{"compound": "monoclinic zirconia", "system": "Ti substitutional on Zr neighboring a Ge substitutional on Zr (Ti_Zr–Ge_Zr), charge state 0", "method": "r2SCAN", "remark": "such values missed their lab check, which had only other elements", "Zr 3d initial-state CLS (binding-energy scale, perfect-crystal reference) of one atom at a distance of 4.0 Å from the defect centre [eV]": -0.22, "Zr 3d initial-state CLS (binding-energy scale, perfect-crystal reference) of one atom at a distance of 4.3 Å from the defect centre [eV]": -0.05, "Zr 3d initial-state CLS (binding-energy scale, perfect-crystal reference) of one atom at a distance of 4.9 Å from the defect centre [eV]": 0.24}